Computed values

compound & space group & case & method & remark & result \\
\hline
Zn$_4$Hg$_2$SeTe$_5$ & P3m1 & - & r2SCAN & - & a 4.369 Å; unit cell dimension c 21.63 Å \\
Ba6NO3F2 & C2/m & (010) surface, 17.6 Å film & r2SCAN & - & mean NN distance 2.650 Å; vertical distance between the film's topmost and bottommost nuclei 15.73 Å; minimum atomic pair distance r$_{min}$ 2.472 Å \\
MgZr2Sn & I4/mmm & (100) surface, 4.3 Å film & WC & - & density of electronic states g(E) within roughly 0.2 eV on either side of the Fermi level 1.707 states/eV per atom \\
Fe3Si4 & C2/m & (010) surface, 5.4 Å film & r2SCAN+rVV10 & - & electron work function 4.64 eV \\
GaTi$_2$C MAX phase & - & (11$\bar{2}$0) slab, 4.6 Å film & r2SCAN+SOC & - & electron work function 3.66 eV \\
cubic antiperovskite SnBa$_3$O & - & H replacing O, 1 in 8 & r2SCAN & - & computed HOMO-LUMO energy gap ΔE$_{HL}$ 0.000 eV \\
Zn$_3$CdS$_3$Se & Pma2 & neutral Se vacancy, 32-atom cell & HSE06 & - & computed largest energy gap near the Fermi level 2.752 eV; computed HOMO-LUMO energy gap ΔE$_{HL}$ 2.752 eV \\
YLa$_2$Mg & C2/m & Sn replacing Mg, 1 in 8 & HSE06 & - & density of electronic states g(E) within roughly 0.4 eV on either side of the Fermi level 0.990 states/eV per atom \\
GaPtZr$_4$ & I422 & (100) slab, 13.3 Å film & r2SCAN & - & mean NN distance 2.768 Å; vertical distance between the film's topmost and bottommost nuclei 11.60 Å; minimum atomic pair distance r$_{min}$ 2.680 Å \\
SrCaZn2Si2 & P-3m1 & (11-20) surface, 10.5 Å film & HISS & - & IP 3.76 eV \\
BiInTi$_6$ & Amm2 & neutral Ti vacancy (site 4 of 4), 32-atom cell & r2SCAN & - & mean outward relaxation of the nearest neighbours around the defect -0.016 Å; maximum atomic displacement in the host lattice 0.168 Å \\
4H-Ag & P6$_3$/mmc & Ca at a substitutional site (site 2 of 2), 1 in 36 & TM & doubtful: it includes the strain energy of another functional's geometry & substitution energy E$_{sub}$ -0.36 eV \\
CoC$_4$N$_2$H$_8$O$_4$ & C2/m & neutral H self-interstitial, 38-atom cell & r2SCAN+D3(BJ) & - & net μ$_{spin}$ per cell 5 Bohr magnetons; maximum site-projected spin moment 2.569 Bohr magnetons \\
Zn$_7$V & Fm$\bar{3}$m & - & r2SCAN & - & a 7.640 Å \\
Cu$_2$LaGeSi & I4mm & As replacing Si, 1 in 5 & r2SCAN & - & a 4.188 Å; unit cell dimension c 10.07 Å; avg. dopant–NN distance (5 neighbors) 2.552 Å; relative variation of the volume per atom 0.686 % \\
Li2PtBr6 & P-31m & - & rVV10 & - & harmonic mean of the directional hole effective masses 1.651 m_e; Hill-averaged shear modulus G$_H$ 6.15 GPa; Young's modulus E in the Hill approximation 16.48 GPa; c$_{11}$ 42.39 GPa; c$_{12}$ 11.80 GPa \\
Ni$_7$SiAl$_8$ & Fd$\bar{3}$m & far pair & HSE03 & doubtful: it includes the strain energy of another functional's geometry & pair interaction energy E$_{int}$ (negative values indicate attraction) 0.471 eV \\
BiZr$_2$Sc$_2$As & I4mm & neutral antisite Zr on the Bi sublattice, 30-atom cell, from the pure elements & LDA & doubtful: it includes the strain energy of another functional's geometry & defect formation enthalpy ΔH$_f$ 3.29 eV \\
calcium chromium molybdenum oxide CaCrMoO6 & Cm & - & r2SCAN & - & density of electronic states g(E) within roughly 0.4 eV on either side of the Fermi level 0.244 states/eV per atom; spin polarization around the Fermi energy 96.32 %; maximum site-projected spin moment 1.664 Bohr magnetons \\
Al$_3$Ga$_7$ & C2/m & - & PET-OMAD-S (machine-learned potential) & doubtful: it relaxed to a cell whose proportions differ from the given one's by over 8% & lowest q = 0 optical phonon frequency ν$_{opt}$ (minus sign if imaginary) 49.18 cm⁻¹ \\
D024 TiPd3 & P63/mmc & W substituting for Pd (site 2 of 2), 1 in 36 & PBEsol & doubtful: the average over energy may be far from the value at the Fermi level itself, and can even change the other way & density of electronic states g(E) within roughly 0.4 eV on either side of the Fermi level 0.438 states/eV per atom \\
perovskite CrInO$_3$ & - & - & LDA+U & not the ground state & magnetic moment 0.60 μ_B/atom \\
VNiGa & P-6m2 & (11-20) surface, 4.1 Å film & HSE06 & - & electron work function 4.69 eV \\
MoW$_4$Ta$_5$ & P4/mmm & - & PET-OMAD-S (machine-learned potential) & - & ΔH$_f$ -0.09 eV/atom \\
B2 PdAl & Pm-3m & Cd substituting for Pd, 1 in 16 & AM05 & - & density of electronic states g(E) within roughly 0.4 eV on either side of the Fermi level 0.321 states/eV per atom \\
CaSrGe & P4/nmm & In replacing Ca, 1 in 8 & PBEsol & - & substitution energy E$_{sub}$ 0.35 eV \\
NiNb$_3$ & Pm$\bar{3}$n & - & r2SCAN & - & volume 16.3 Å³ per atom \\
AlOCl & Pca2$_1$ & freestanding sheet, 1 layer & rVV10 & doubtful & harmonic mean of the directional hole effective masses 1.504 m_e \\
As4Se3 & R-3m & P substituting for As (3-fold site), 1 in 28 & HSE06+D3(BJ) & doubtful: it includes the strain energy of another functional's geometry & substitution energy E$_{sub}$ 0.23 eV \\
InNb$_2$Ti$_2$ & - & slab cut parallel to the (010) plane, about 11 Å thick (on the ordered crystal's own axes) & r2SCAN & - & electron work function 4.18 eV \\
GaIn$_5$P$_3$As$_3$ & Pm & Cd replacing In (site 2 of 5), 1 in 10 & SevenNet-l3i5 (machine-learned potential) & - & substitution energy E$_{sub}$ 0.33 eV \\
chalcopyrite GaInSb$_2$ & - & (110) slab, 8.9 Å film & MS-PBEl & doubtful: it includes the strain energy of another functional's geometry & γ$_{surf}$ 0.42 J/m² \\